First-principles data

compound & space group & case & theory & remark & activation energy for migration in the (001) plane neglecting zero-point energy [eV] & E$_m$ in the (001) plane (incl. r2SCAN ZPE) [eV] \\
\hline
Zr & P6$_3$/mmc, no. 194 & migration of the B interstitial & PBEsol on rescaled r2SCAN geometries & the same calculation in r2SCAN missed its lab check on diffusivities & 1.25 & 1.21 \\